Simulation summary

- GeSe2Sn (space group Pmn2_1): PBE0@PBE theoretical largest spacing between adjacent energy levels near the Fermi level 1.519 eV, theoretical highest occupied to lowest unoccupied eigenvalue gap 1.519 eV
- cubic perovskite H3KMg, neutral missing Mg atom (v_Mg), 40-atom host supercell: PBE+D3 (remark: doubtful: the moment doesn't fit the electron count, so bands are partly filled on this k-mesh) theoretical largest spacing between adjacent energy levels near the Fermi level 2.863 eV, theoretical highest occupied to lowest unoccupied eigenvalue gap 0.000 eV
- λ-BLaO3 (010) surface, 5.1-Å-thick slab: PBE+D3 (remark: doubtful: it includes the strain energy of another functional's geometry) surface energy σ 1.59 J m-2
- AgLuSe2 (001) surface (space group P2_12_12_1), 13.4-Å-thick slab: HSE06@PBE ionization potential 6.45 eV
- SiSn (0001) surface (space group P-6m2), 21.1 Å thick hydrogen-passivated film: PBEsol E_vac − E_CBM 4.25 eV
- 3C-SiC (space group F-43m), B substituting for Si, 1 in 16: PBE lattice parameter a 4.349 Å, average distance from the impurity site to the 4 nearest atoms 1.753 Å, relative change in mean atomic volume -2.093 %
- C49 Si2Ti (001) surface (space group Cmcm), 7.1-Å-thick slab: SevenNet-0 (machine-learned potential) surface energy σ 1.41 J m-2
- BiGeSbTe4 (space group R3m): LDA V/N 30.3 Å³ per atom